Computed values

Within r²SCAN, the (11-20) face of Co3PtNi2 (space group P3m1) (film thickness 6.4 Å) is found to have a work function of 4.58 eV.
Within r²SCAN, a neutral Ag vacancy (site 2 of 4) in Ag9In2Bi (space group P4/mmm) (24-atom cell) is found to have a density of states within about 0.4 eV of the Fermi level of 0.297 states/eV per atom.
Within r²SCAN+D3(BJ), In2S3 (space group P1) (remark: doubtful: this method may have relaxed the cell to another structure than the given one) is found to have a calculated widest gap near the Fermi level of 1.468 eV and a calculated gap between filled and empty levels of 1.468 eV. As measured, In2S3 (β, I41/amd) has a band gap of 2.1 eV (indirect).
Within PBEsol, Zn_Hf in δ-HfN (1 of 16 replaced) (remark: doubtful) is found to have a substitution energy of 3.70 eV.